With r2SCAN meta-GGA, we obtain for Co₅Fe₆Si (Imm2) a heat of formation of -0.25 eV per atom.
With r2SCAN meta-GGA, we obtain for Cu₄Pt₃ (R3̄m) a shear modulus μ of 78 GPa and an elastic modulus (E) of 207 GPa.